crystal & symmetry & case & functional & remark & result \\
\hline
Ga vacancy near the interface of Si3N4 on polar Al0.25Ga0.75N & - & 3.9 Å into the Al0.25Ga0.75N from interface 2 (N-face (000-1) Al0.25Ga0.75N against Si3N4), site bonded to 4 N & TASK & one site in one model; the defect moves or rebonds away from this site; not converged with the cell's size; the same calculation in HSE06 missed its lab check & -2/-3 CTL relative to the Al0.25Ga0.75N VBM 2.17 eV \\
Si–O bond scission by H2F3⁻(aq) in the As-doped oxide cluster model Si(OH)3-OAs(OH)2 & - & associative pathway, 3 additional explicit waters, etchant concentration 1 mol/L & LC-ωPBE-D3(BJ)/SMD//B3LYP-D4 & this method missed its lab check & free energy of activation ΔG_act (25 °C, max. rise from reactants or any prior minimum) 55.8 kJ mol⁻¹; lg(k/s⁻¹) per bond from Eyring theory at 25 °C and c(etchant) = 1 mol/L 3.0 \\
4H-carborundum & P63mc & oxygen–hydrogen defect pair (O_C–H_i), cubic-like C lattice site (k), N↑ − N↓ = 0 at charge +1 and 1 at charge 0 (moments in μB), local-minimum but not lowest-energy structure at charge +1 & HSE & from an extrapolated curve; such values missed their lab check & relaxation energy in charge state 0, from the equilibrium geometry of charge state +1 0.45 eV; Huang–Rhys factor for lattice relaxation after the charge-state change +1 → 0, evaluated in charge state 0 9.7 \\
titanium disilicide (TiSi2) & Cmcm & isolated 1.58 nm thick (010) slab, 11-atomic-layer slab, Si-terminated on both sides, unrelaxed spacing of 1.99 Å to the subsurface Ti layer & r²SCAN & - & geometry-optimised interlayer separation (layers 1 and 2 from the top) 2.109 Å; geometry-optimised interlayer separation (layers 2 and 3 from the top) 0.460 Å; geometry-optimised interlayer separation (layers 3 and 4 from the top) 1.637 Å \\
bare NiSi(010), in the setting Pnma, whose b is the shortest axis & - & surface Ni atom (bonded to H and 4 Si, and to B of the adsorbate; 0.2 Å above the adsorbate-free surface's top heavy atom) beside intact adsorbed BH3, coverage 0.89 per nm² & RPBE ΔSCF on r²SCAN+rVV10 geometries & its lab check passed, but had no case like this; the thin slab distorts; the surface is metastable, as it has a lower form & binding energy offset of the nickel 2p3/2 photoemission peak from the substrate's own peak -0.62 eV \\
α-Al2O3 & R-3c & Tc on Al's site, charge +1, spin 3/2, about C3 symmetry, nucleus: Al with 6 O at 1.85 to 1.98 Å, 3.52 Å from the atom with the most spin, mean of 3 alike & DD-PBE0 on HSE06 geometries & - & aluminum-27 nuclear quadrupole coupling eQV_zz/h -1.61 MHz; local spin population from Voronoi analysis 0.003 electrons \\
hafnium zirconate (HfZrO4) & Pc & carbon-for-oxygen substitution, on the O sublattice with 1 Hf and 2 Zr neighbours, average bond length 2.11 Å, total magnetization 0 μB for q = 0 and 1 μB for q = -1, in a metastable structure at q = -1 & HSE06 + one-dimensional multiphonon theory & one charge is never the lowest (negative U); a lower electronic state was found; one vibration describes it poorly; from an extrapolated curve; other routes probably dominate; such values missed their lab check badly, and real capture can be far faster & direct non-radiative multiphonon capture cross-section for electrons at room temperature, defect initially in charge state 0 8.8e-18 cm²; direct non-radiative multiphonon capture cross-section for electrons at 150 K, defect initially in charge state 0 6.2e-18 cm²; direct non-radiative multiphonon capture cross-section for electrons at 450 K, defect initially in charge state 0 1.2e-17 cm²; electron trapping coefficient at room temperature via direct multiphonon emission, trap charge state 0 prior to capture 7.6e-11 cm³/s; E_σ for electron capture near 300 K, initial charge state q = 0 0.02 eV \\
hafnium orthosilicate (HfSiO4) & I41/amd & cobalt-for-hafnium substitution, charge 0, spin 5/2, about Cs symmetry, nucleus: Hf with 8 O at 2.08 to 2.28 Å, 3.84 Å from the atom with the most spin & r²SCAN on HSE06 geometries & - & local spin population from Voronoi analysis -0.008 electrons \\
amorphous In-Ga-Zn oxide (In:Ga:Zn = 10:1:1) & - & O atom (neighbours In at 2.12 Å (which has 5 O), Ga at 2.12 Å (5 O), In at 2.24 Å (5 O), In at 2.29 Å (6 O); 2.77 Å from the defect) at interstitial H (charge -1; as H on metal; nearest metals In at 1.8 Å, In at 2.6 Å, In at 2.9 Å, In at 3.0 Å and In at 3.1 Å) & HSE06 on r²SCAN geometries & such values missed their lab check; a learned potential made the glass; the structure isn't a minimum in HSE06; usually not the lowest form at this charge & nuclear quadrupole coupling constant C_Q of ¹⁷O 1.26 MHz; EFG asymmetry parameter η 0.37 \\
indium gallium zinc oxide (InGaZnO4) & - & oxygen recoil atom, layered, Ga/Zn-ordered structure, axes b < a < c, bonded to 3 In and 1 Zn, 182-atom cell at 0 K, kicked along [0.04 1 0.49], 31° from pointing at a bonded neighbour, on a line that passes 1.1 Å from the O atom 2.6 Å ahead & r²SCAN molecular dynamics & this method missed its lab check in oxides; may be off, as a trajectory didn't conserve energy well & displacement threshold T_d for residual damage of any type 19.7 eV; displacement threshold energy E_d for creating a Frenkel pair of any atom 19.7 eV \\
the aqueous cleavage of the Si-Br bond of Si(SiH3)3-Br (a cluster model of silicon after a halogen's etch) by acid hydrolysis with H3O⁺ & - & 4 further explicit waters, etchant at 1 mol/L, associative path & ωB97M-V/SMD//B3LYP-D4 & this method missed its lab check; rough, as its top isn't a saddle; probably too high, as the hydronium must stay beside the bond & free energy of activation ΔG_act (25 °C, max. rise from reactants or any prior minimum) 47.9 kJ mol⁻¹; lg(k/s⁻¹) per bond from Eyring theory at 25 °C and c(etchant) = 1 mol/L 4.4; log10 k_Eyring (second order, per bond, k in L mol⁻¹ s⁻¹, dilute limit, 25 °C) 4.4 \\
h-boron nitride & - & carbon–magnesium defect pair (C_B–Mg_B), at the measured lattice, charge -1, spin 1/2, about C1 symmetry, nucleus: B with 3 N at 1.44 to 1.46 Å, 2.48 Å from the atom with the most spin & PBEsol on HSE06 geometries & this charge is never the stable one & ¹¹B Fermi contact term A_iso 2.78 MHz; dipolar hyperfine coupling T of ¹¹B (A∥ = a_iso + 2T) 2.99 MHz; e²qQ/h for ¹¹B 3.07 MHz; local spin population from Voronoi analysis 0.044 electrons \\